When monoclinic InSSb3Te5 (Cm) is calculated with PET-OMAD-S+D3(BJ) (machine-learned potential), the volume per atom is 28.0 Å³/atom.